| compound | space group | theory | shear modulus μ [GPa] | Young's modulus [GPa] | experiment |
|---|---|---|---|---|---|
| MnFe2Co | I4/mmm | r2SCAN | 85 | 216 | - |
| Zr6Ni20P13 | P-6 | r2SCAN | 91 | 239 | - |
| Ba2O(SeO4) | C2/m | r2SCAN | 12 | 32 | - |
| ordered BeTe0.5Se0.5 | I-42d | r2SCAN+rVV10 | 49 | 120 | - |
| FeCo4Al3 | P4/mmm | r2SCAN | 127 | 313 | - |
| permingeatite (Cu3SbSe4) | - | r2SCAN | 24 | 63 | shear modulus 19 GPa (298 K), Young's modulus 53 GPa (298 K) |
| layered antiperovskite Li7O2Br3 | I4/mmm | r2SCAN | 28 | 68 | - |
| BaMg2(PO4)2 | R-3 | r2SCAN | 56 | 135 | - |
| Hf4NbC5 | R-3m | r2SCAN | 204 | 484 | - |
| Fe3Ga3Ge2 | P-1 | r2SCAN | 46 | 119 | - |
| Gd3Pd4Zn4 | Immm | r2SCAN | 23 | 64 | - |
| chalcopyrite CdSnP2 | - | r2SCAN+rVV10 | 31 | 81 | - |